{"formula": "pristine (1̄11) facet of m-ZrO₂", "case": "F atom (bonded to 2 Zr of the surface) of reacted hexafluorobutadiene (split into C4F4 (on O and Zr) and 2 × F (on Zr)), adsorption density 0.75 nm⁻²", "xc": "PBEsol ΔSCF on r2SCAN+rVV10 geometries", "remark": "its lab check passed, but had no case like this; other products may be lower", "F 1s binding energy (referenced to the vacuum level of the adsorbate-free surface, calibrated to one measured line) [eV]": 689.06}
{"formula": "Si(100)-(2×1), with one H on each dimer atom, after replacing 1.7 H per nm² by Br", "case": "removal of one surface atom as SiBr2(g), 1.18 nm² cell", "xc": "r2SCAN+rVV10", "remark": "not checked against measurements; an upper bound", "ΔE_removal at the most favorable site found, with any ligands drawn from the surface [eV]": 5.93}
{"formula": "gaseous Mo(PF3)", "case": "name: (trifluorophosphine)molybdenum", "xc": "B2GP-PLYP-D3(BJ)//ωB97X-D3(BJ)", "remark": "not checked against measurements; a ground state's spin is unsure", "first vertical ionization energy [eV]": 6.84, "adiabatic ionisation energy [eV]": 6.16, "vertical electron affinity EA_v [eV]": 0.82, "EA_ad [eV]": 0.89, "VDE of the anion [eV]": 1.00}
{"formula": "a single Ir adatom at a close-packed step of Mo(110)", "xc": "transition-state theory on r2SCAN+rVV10", "remark": "this method missed its lab check on barriers; the slab's magnetism may be an artefact", "jump rate per path parallel to the step at its foot, 25 °C [s⁻¹]": 4.6, "jump rate per path parallel to the step at its foot, 100 °C [s⁻¹]": 990, "jump rate per path parallel to the step at its foot, 250 °C [s⁻¹]": 460000, "jump rate per path parallel to the step at its foot, 400 °C [s⁻¹]": 1.4e+07}
{"formula": "clean Cu(111) vs. a-Si₃N₄ bearing 4.3 NH₂/nm² and 4.3 NH/nm²", "case": "initial uptake of trimethylaluminium with no inhibitor, P_prec = 10 Pa", "xc": "transition-state theory on optB88-vdW//r2SCAN+rVV10 (no better than guessing on published processes)", "remark": "r2SCAN+rVV10 missed its lab check on sticking probabilities; first steps on ideal surfaces, not a film's selectivity; one patch of a glass that a learned potential made; the limits are for a further step that takes 1 s or no time; the slab has a lower form; this approach missed its lab check on selectivity; uptake on Cu(111) may be too high", "minimum log10 ratio of the uptake rate on Cu(111) to that on Si₃N₄ at 150 °C": -8.7, "minimum log10 ratio of the uptake rate on Cu(111) to that on Si₃N₄ at 250 °C": -7.3, "minimum log10 ratio of the uptake rate on Cu(111) to that on Si₃N₄ at 350 °C": -5.9, "upper bound on log10 of the uptake-rate ratio, Cu(111) to Si₃N₄, at 150 °C": 0.0, "upper bound on log10 of the uptake-rate ratio, Cu(111) to Si₃N₄, at 250 °C": 0.5, "upper bound on log10 of the uptake-rate ratio, Cu(111) to Si₃N₄, at 350 °C": 0.9}
{"formula": "the CsCl-type NiAl(110) / 6.9 S atoms per nm² / CsCl-type NiAl(110) junction", "case": "listed from the bottom up, close-packed rows parallel", "xc": "r²SCAN", "remark": "an idealized interface", "areal Bader charge density of the S [e/nm²]": -8.6}
{"formula": "α-quartz SiO2", "sg": "P3221", "case": "B on Si's site next to Ga on Si's site, charge -1, spin 1/2, about C1 symmetry, nucleus: Si with 4 O at 1.60 to 1.63 Å, 3.17 Å from the atom with the most spin", "xc": "PBEsol on HSE06 geometries", "remark": "the isotropic part lacks core polarization", "²⁹Si Fermi contact term [MHz]": 2.85, "A_dip(²⁹Si) (A∥ = A_iso + 2A_dip) [MHz]": -0.54}
{"formula": "a-InGaZnO₄ (cooling rate 3 K/ps)", "case": "H atom (of a hydroxyl; nearest O at 0.997 and 1.70 Å; its O has Ga at 1.88 Å (which has 4 O), In at 2.18 Å (6 O)) at interstitial H (charge +1; as a hydroxyl; nearest metals Ga at 2.3 Å, In at 2.5 Å, In at 2.8 Å, In at 3.1 Å and Zn at 3.2 Å)", "xc": "r²SCAN", "remark": "such values missed their lab check, which had only other elements; a learned potential made the glass", "²H quadrupole coupling constant C_Q [MHz]": 0.201, "asymmetry η_Q of the quadrupole coupling tensor": 0.10}
{"formula": "gas-phase ion-pair formation e⁻ + GaMeI2 → GaI2⁻ + CH3⁺ + e⁻", "xc": "CCSD(T)//ωB97X-D3(BJ)", "remark": "not checked against measurements", "thermodynamic threshold (T = 0 K) [eV]": 9.63}
{"formula": "aqueous cleavage of the Al-O bond of Al(OH)2(H2O)-OSi(OH)3 (a cluster model of a silicate of Al) by acetic acid", "case": "extra explicit waters: 3, etchant: 1 M, path: new group binds to the metal first", "xc": "PBE0-D3(BJ)/SMD//B3LYP-D4", "remark": "this method missed its lab check; the metal has fewer neighbors than in many solids, so may react far more easily than its film; the metal may hold too few waters; ωB97M-V's barriers on metals are below measured ones; forms with a further bridge, which can be much lower, were left out", "ΔG‡ at 25 °C (maximum rise in G from the reactants or any prior on- or off-path minimum) [kJ mol⁻¹]": 36.2, "log10 of the pseudo-first-order Eyring rate constant per bond in s⁻¹ at 25 °C and 1 mol/L etchant": 6.5}
{"formula": "bare TiN(100) surface versus an amorphous Al₂O₃ surface with 7.2 OH per nm²", "case": "initial uptake of MoOCl4 after the inhibitor acetic acid (100 Pa; a layer with a one-molecule gap in each cell wherever it stays), P_prec = 10 Pa", "xc": "transition-state theory on optB88-vdW//r2SCAN+rVV10 (no better than guessing on published processes)", "remark": "r2SCAN+rVV10 missed its lab check on sticking probabilities; first steps on ideal surfaces, not a film's selectivity; one patch of a glass that a learned potential made; the slab has a lower form; this approach missed its lab check on selectivity; uptake on TiN(100) is rough", "log10(rate on TiN(100) / rate on Al₂O₃) at 250 °C": 10.9}
{"formula": "reactant complex of the gas-phase reaction Ru(chd)(CO)2 + Si(OH)(OSiH3)3 → RuH(OSi(OSiH3)3)(chd)(CO)2", "case": "singlet; second reactant: a molecular model of a lone silanol; surface modeled: silica; chd: 1,3-cyclohexadiene", "xc": "PBE0-D3(BJ)//ωB97X-D3(BJ)", "remark": "not checked against measurements", "relative enthalpy ΔH at 298 K (isolated reactants taken as zero) [kJ mol⁻¹]": -131.8}